Calculated properties

formula; method; shortest bond from adsorbate O to surface Rh [Å]; O-C bond length within the adsorbate [Å]; C-H bond length within the adsorbate [Å]
HCOO/Rh(111); rev-vdW-DF2; 2.09; 1.27; 1.11